zinc blende ZnO with Al on 8.33% of the cation sites and compensating vacancies on 4.17% of the cation sites, stress-free, one quasi-random Zn42Al4O48 cell by HSE06 on r2SCAN+rVV10 geometries (remark: not checked against measurements) -> valence band offset relative to the wurtzite phase (anion-aligned) 0.06 eV, conduction band edge position relative to the wurtzite conduction band edge, aligned at the anions -0.12 eV
rock salt ZnO with Zr on 2.08% of the cation sites and compensating vacancies on 2.08% of the cation sites, stress-free, one quasi-random Zn46ZrO48 cell by HSE06 on r2SCAN+rVV10 geometries (remark: not checked against measurements) -> valence band offset relative to the wurtzite phase (anion-aligned) -0.23 eV, conduction band edge position relative to the wurtzite conduction band edge, aligned at the anions 0.26 eV